{"formula": "Al(C2H5)2Cp adsorbed on Al-terminated NiAl(100)", "xc": "rev-vdW-DF2", "remark": "an adsorbate's ring lies on the surface, and has nearly left its metal", "d_min(Al_ads-Al_surf) [angstrom]": 2.66, "minimum adsorbate–surface C–Al distance [angstrom]": 2.03, "maximum Al–C bond distance in the adsorbate [angstrom]": 2.39, "longest carbon-carbon bond length in the adsorbate [angstrom]": 1.56}
{"formula": "adsorbate-free Co (0001) facet", "case": "surface Co atom (bonded to 9 Co, and to In of the adsorbate; level with the adsorbate-free surface's top heavy atom; one of 2 alike) beside reacted InCl3 (split into In (on Co) and 3 × Cl (on Co)), coverage = 1.19/nm2", "xc": "PBEsol ΔSCF on r2SCAN+rVV10 geometries", "remark": "its lab check passed, but had no case like this; its calibration, in a metal, may not carry over; other products may be lower; about the mean of a spin-split line", "Co 2p3/2 binding energy (referenced to the Fermi level, calibrated to one measured line) [eV]": 778.22}
{"formula": "bixbyite In2O3", "sg": "Ia-3", "case": "Ge on the In site, In site with S6 symmetry, charge state +1", "xc": "r2SCAN + T-matrix", "remark": "not checked against measurements; the defect's scattering is probably a little low; a charged defect's resonance can depend on the cell's size", "ν_res, lowest resonant scattering frequency of phonons, sharp or broad, from phase shifts [THz]": 4.0}
{"formula": "Ge–Si bond oxidation in GeH2(OH)-SiH3 (SiGe cluster model) by aqueous H2SO5", "case": "+3 explicit H2O, [preassociated etchant] = 1 M, stepwise oxidation", "xc": "r2SCAN-D4/SMD//B3LYP-D4", "remark": "this method missed its lab check; in ωB97M-V/SMD it lies below a neighboring minimum, so is no barrier from that side", "free energy of activation from the separated reactants to the first transition state at 25 °C (Si–O bond formation with 2 hydrogen transfers) [kJ/mol]": 59.2}
{"formula": "reaction Ni(dmap)2* → Ni(CH3N(CH3)CH2C(CH3)O)(dmap)* + H* on Ni/Si-terminated NiSi(111) precovered with 3.9 CH3 per nm²", "case": "1.54 nm² cell, dmap: 1-dimethylamino-2-propoxide", "xc": "optB88-vdW//rev-vdW-DF2", "remark": "the same calculation in rev-vdW-DF2 missed its lab check on clean surfaces' barriers; a bond is so stretched that an adsorbate may be little more than its pieces; the barrier may be far too high, as the path may not begin at the reactant's lowest pose; the layer rearranges into a higher form than its reference, and a lower one may exist", "energy barrier for the surface reaction from the adsorbed initial state [eV]": 3.30}
{"formula": "amorphous In-Ga-O with In:Ga = 1:2", "case": "O atom (bonded to 3 Ga; 3.66 Å from the defect) (the lower in coupling of 2 such) at interstitial H (charge -1; as a hydroxyl; nearest metals Ga at 2.4 Å, Ga at 2.4 Å, Ga at 2.5 Å, Ga at 2.7 Å and In at 2.9 Å)", "xc": "HSE06 on r2SCAN geometries", "remark": "such values missed their lab check; a learned potential made the glass; metals trap two of the electrons, and in HSE06 such forms are almost never as stable as charge +1; includes a lasting rearrangement of the glass", "¹⁷O NMR quadrupolar coupling parameter C_Q [MHz]": 5.08}
{"formula": "SiH3(NMe2) adsorbed on bare TaC(100)", "case": "molecularly adsorbed at 0.78 per nm²", "xc": "vdW-DF2", "remark": "the same calculation in r2SCAN+rVV10 missed its lab check", "binding energy to the surface (negative if bound) [eV]": -1.02}
{"formula": "sinoite (Si2N2O)", "case": "B on the Si site paired with an O-on-N antisite defect, most stable geometry for each charge state", "xc": "HSEsol", "remark": "not checked against measurements", "ΔV_rel (q = +1, E_F = E_V) [Å3]": -8.5, "relaxation volume in charge state +1 with the Fermi level at the conduction band minimum [Å3]": 0.9}
{"formula": "extra Co atom in organosilicate glass (SiCOH) whose bridges are one-quarter CH2", "case": "charge q = +2, E_F − E_VBM = E_g/2, mean of the per-cell minimum-energy sites", "xc": "DD-PBE0 on r2SCAN geometries", "remark": "not checked against measurements; the glass is a bond-switching model", "formation energy with μ_Co set to the energy of an isolated Co atom [eV]": 0.00}
{"formula": "TiSi", "sg": "Pnma", "case": "Cu interstitial", "xc": "r²SCAN", "remark": "not checked against measurements", "heat of solution of Cu from bulk copper [eV]": 2.62}
{"formula": "TiSi2", "sg": "Fddd", "case": "Mo randomly substituted for Ti, defect-to-lattice-site ratio 6.2:100, corresponding to 19% of the titanium positions", "xc": "LDA on PBEsol geometries", "N(E_F) [states/(eV atom)]": 0.24}
{"formula": "InAlP2", "sg": "P-4m2", "case": "W on In's site, with the pure elements as reservoirs", "xc": "r2SCAN with HSE06 band edges", "remark": "not checked against measurements", "formation energy for E_F in the middle of the band gap [eV]": 2.74, "most stable charge state with the Fermi level at midgap [e]": 1}